DFT results

Formula; Case; Method; Remark; Result
dehydrated amorphous SiO₂ with strained, exposed Si sites and 1.4 free OH/nm²; "surface O atom (bonded to Si, and to Si of the adsorbate; 0.8 Å below the adsorbate-free surface's top heavy atom) beside reacted Si2Cl6 (split into Cl5Si2 (on O) and Cl (on Si)), coverage 0.69 per nm²"; r²SCAN ΔSCF on r²SCAN+rVV10 geometries; "its lab check passed, but had no case like this; one small patch, and a learned potential made the glass; the surface is metastable, as it has a lower form; other products may be lower"; "E_B(O 1s) (adsorbate-free surface E_vac = 0, calibrated to one experimental line) 538.15 eV; O 1s core-level shift with respect to the substrate line -0.02 eV; ΔBE_initial(O 1s) vs. substrate peak 0.31 eV; core-hole screening contribution to the O 1s BE shift relative to the substrate signal -0.33 eV"
hydroxylated m-HfO₂(-111) with terminal and bridging OH coverages of 2.3 and 2.3 nm⁻²; "surface O atom (bonded to Hf, and to Hf of the adsorbate; accepting an H bond from O; 0.1 Å above the adsorbate-free surface's top heavy atom) beside reacted Hf(NMe2)4 (split into C6H18HfN3 (on Hf and O) and C2H7N (with H from the slab, with no bond to the surface)), coverage 0.76 per nm²"; HSE06 ΔSCF on r²SCAN+rVV10 geometries; "its lab check passed, but had no case like this; other products may be lower"; "E_B(O 1s) (adsorbate-free surface E_vac = 0, calibrated to one experimental line) 534.97 eV; O 1s core-level shift with respect to the substrate line -0.23 eV"
amorphous Al2O3 with 7.2 OH per nm²; "surface O atom (bonded to H and 2 Al, and to Hf of the adsorbate; donating an H bond to O; 1.5 Å below the adsorbate-free surface's top heavy atom) beside intact adsorbed Hf(OMe)4, coverage 0.90 per nm²"; PBEsol ΔSCF on r²SCAN+rVV10 geometries; "its lab check passed, but had no case like this; one small patch, and a learned potential made the glass; the surface is metastable, as it has a lower form; partly dissociated, with a bond stretched by over 18%; a bond of the surface opens"; "E_B(O 1s) (adsorbate-free surface E_vac = 0, calibrated to one experimental line) 537.40 eV; O 1s core-level shift with respect to the substrate line 1.36 eV"